Simulation summary

Within r²SCAN+rVV10, CsI$_6$K$_2$Tl$_3$ in #12 is found to have a mean Bader atomic volume of cesium of 39.8 Å^3, a mean Bader atomic volume of potassium of 23.5 Å^3, a mean Bader atomic volume of thallium of 34.8 Å^3 and a mean Bader atomic volume of iodine of 57.3 Å^3. Within r²SCAN, HfNb$_2$Sb in #63 is found to have a shear modulus of elasticity of 46.6 GPa, an elastic modulus (E) of 127 GPa, a Poisson's ratio σ of 0.36, a ρ of 10.1 g/cm^3, a hydrostatic bulk modulus of 152 GPa and a universal anisotropy factor A$_U$ of 1.6. Br$_6$HgNaNp in #149 was studied in r²SCAN+U, where its per-atom electron population of the occupied Hg(5d) states equals 10, its normalized first moment of the occupied Hg 5d projected density of states about the VBM equals -6.48 eV, its per-atom electron population of the occupied Np(6d) states equals 1.7, its per-atom electron population of the occupied Np(5f) states equals 4.2, its normalized first moment of the occupied Np 5f projected density of states about the VBM equals -0.41 eV and its per-atom electron population of the occupied Br(4p) states equals 5.5. Within r²SCAN, AlCuIrPt in #216 (remark: metallic, and in good metals electrons carry most of the heat) is found to have an electronic thermal conductivity from the Wiedemann–Franz law at 300 K of 140 W/m·K, a bulk-to-shear modulus ratio of 2.75, a longitudinal speed of sound of 4.86 km s⁻¹, a transverse speed of sound of 2.41 km s⁻¹, an average sound velocity of 2.70 km s⁻¹, a θ$_D$ of 339 K and an amorphous limit of the lattice thermal conductivity of 0.95 W/m·K. Within r²SCAN+rVV10, AuLaSe$_3$Sr in #63 is found to have a volume of 26.8 Å³/atom. BrCeN in #129 was studied in r²SCAN+rVV10, where its in-plane electron effective mass m*$_{ab}$ equals 17 m_e and its electron m* (∥ c) equals 45 m_e. Within r²SCAN, ZrRhAl in Pnma is found to have a mean Bader charge on zirconium atoms of 1.56 e, a mean Bader charge on rhodium atoms of -2.98 e and a mean Bader charge on aluminum atoms of 1.42 e. Mg2GaSn2 in Cmc21 was studied in r²SCAN, where its mean Bader atomic volume of magnesium equals 8.1 Å^3, its mean Bader atomic volume of gallium equals 26.4 Å^3 and its mean Bader atomic volume of tin equals 36.0 Å^3. Mo2Rh5Pt2 in C2/m was studied in r²SCAN, where its DOS(E$_F$) equals 0.85 per eV per atom. Ga$_2$Hf in #74 was studied in r²SCAN, where its reflectance at 450 nm equals 54 %, its reflectance at 550 nm equals 53 %, its reflectance at 633 nm equals 55 % and its reflectance at 650 nm equals 55 %. Within r²SCAN, MgO$_8$RaSi$_2$Sr$_2$ in #164 is found to have an energy separation between the two highest valence bands of 0.12 eV. Within r²SCAN+rVV10, Sb$_3$Te in #166 is found to have a per-atom electron population of the occupied Te(5p) states of 4.1 and a mean energy of the filled tellurium 5p states measured from the Fermi level of -3.47 eV. Within r²SCAN+U, ClH$_3$Ni$_2$O$_3$ in #166 is found to have a mean Bader atomic volume of nickel of 9.5 Å^3, a mean Bader atomic volume of oxygen of 13.8 Å^3, a mean Bader atomic volume of hydrogen of 2.6 Å^3 and a mean Bader atomic volume of chlorine of 25.7 Å^3. O$_{18}$SrV$_{13}$ in #1 was studied in HSE, where its largest sphere-integrated V moment magnitude equals 1.96 μ_B. Within HSE, Cu$_2$O$_{24}$P$_6$SnV$_3$ in #1 is found to have a largest sphere-integrated V moment magnitude of 1.44 μ_B and a largest sphere-integrated Cu moment magnitude of 0.74 μ_B. Within r²SCAN, Y8C3OSe3 in R-3m is found to have a perceptual lightness L* of 64, an a* (CIELAB colour) of -3, a b* (CIELAB color) of 6 and a C* value in CIELAB color space of 7. Within r²SCAN, LaPdIn in Pnma is found to have a N_5d(E$_F$) of La in states/(eV·La atom) of 0.70, a N_4f(E$_F$) of La in states/(eV·La atom) of 0.086, a N_4d(E$_F$) of Pd in states/(eV·Pd atom) of 0.12, a N_5s(E$_F$) of In in states/(eV·In atom) of 0.045 and a N_5p(E$_F$) of In in states/(eV·In atom) of 0.36. Cu$_3$NbSTe$_3$ in #160 was studied in r²SCAN+rVV10, where its energy above hull (E$_{hull}$) equals 22 meV atom⁻¹, its cohesive energy equals 4.14 eV per atom, its ρ equals 5.95 g/cm^3 and its DFT+SOC formation energy equals -0.411 eV per atom. PoSeTh in #62 was studied in r²SCAN+rVV10, where its energy above hull (E$_{hull}$) equals 0.0 meV atom⁻¹, its cohesive energy equals 5.47 eV per atom, its ρ equals 9.87 g/cm^3 and its DFT+SOC formation energy equals -1.571 eV per atom. Ta3V2Ge3 in P63/mcm was studied in r²SCAN, where its per-atom electron population of the occupied Ta(5d) states equals 4.1, its mean energy of the filled tantalum 5d states measured from the Fermi level equals -2.49 eV, its per-atom electron population of the occupied V(3d) states equals 4.0, its mean energy of the filled vanadium 3d states measured from the Fermi level equals -2.01 eV, its per-atom electron population of the occupied Ge(4s) states equals 1.3 and its mean energy of the filled germanium 4s states measured from the Fermi level equals -9.89 eV. Within r²SCAN+rVV10, Ca$_6$In$_2$NSe in #225 is found to have a formation energy per atom of -0.97 eV per atom. MoPd$_2$Rh in #99 was studied in r²SCAN (remark: metallic, and in good metals electrons carry most of the heat), where its bulk-to-shear modulus ratio equals 2.28, its longitudinal speed of sound equals 5.47 km s⁻¹, its transverse speed of sound equals 2.88 km s⁻¹, its average sound velocity equals 3.22 km s⁻¹, its θ$_D$ equals 391 K and its amorphous limit of the lattice thermal conductivity equals 1.0 W/m·K. Ir$_7$Mn in #225 was studied in r²SCAN, where its B$_0$ equals 333 GPa. Within r²SCAN+U, NaCoMnCl6 in C2/c is found to have a magnetic polarization J of 0.22 T. Within r²SCAN+rVV10, C$_5$H$_{16}$Cl$_2$MgO$_9$P$_2$ in #2 is found to have a mean Bader charge on magnesium atoms of 1.79 e, a mean Bader charge on hydrogen atoms of 0.26 e, a mean Bader charge on carbon atoms of 0.00 e, a mean Bader charge on phosphorus atoms of 3.67 e, a mean Bader charge on oxygen atoms of -1.43 e and a mean Bader charge on chlorine atoms of -0.22 e. Within r²SCAN+rVV10, S$_2$V in #42 is found to have a mean Bader atomic volume of vanadium of 8.8 Å^3 and a mean Bader atomic volume of sulfur of 22.4 Å^3. Ba$_2$CaMg in #99 was studied in r²SCAN, where its theoretical bandgap equals 0.00 eV. Au$_4$PdTi in #12 was studied in r²SCAN, where its unscreened Drude plasma energy equals 3.27 eV, its lowest principal unscreened plasma frequency equals 3.10 eV, its solar absorptance of an opaque sample equals 40 %, its light transmittance τ$_v$ of a 10 nm layer equals 16 %, its hyperbolic bandwidth equals 0.00 eV and its average interband ε₂ between 800 and 2500 nm equals 43. K10O3Br4 in I4/mmm was studied in r²SCAN+rVV10, where its density-of-states mass of conduction electrons equals 0.41 m_e, its CB effective density of states at 300 K equals 6.7e+18 per cm³, its CB1–CB2 separation equals 0.36 eV, its effective hole mass equals 2.0 m_e, its valence band DOS mass equals 4.8 m_e and its 300 K effective density of valence-band states N$_V$ equals 2.7e+20 per cm³. Within r²SCAN, O$_2$Si in #148 is found to have an electron effective mass m* of 0.62 m_e. Experimentally, O2Si (amorphous) has an electron mass of 0.5 m_e (film, tunnelling effective mass, thermally grown thin oxide, Fowler-Nordheim tunnelling). Within r²SCAN+U+rVV10, CoO$_6$TeW in #18 is found to have a volume of 12.8 Å³/atom. C6H22Cl7N4Rh in C2/c was studied in r²SCAN+rVV10, where its density-of-states mass of conduction electrons equals 2.4 m_e, its CB effective density of states at 300 K equals 9.3e+19 per cm³, its CB1–CB2 separation equals 0.06 eV, its effective hole mass equals 35 m_e, its valence band DOS mass equals 18 m_e and its 300 K effective density of valence-band states N$_V$ equals 2e+21 per cm³.